Compound, Symmetry, Functional, V/N [Å3/atom]
Hg4STe4Zn, Imm2, r2SCAN, 31.9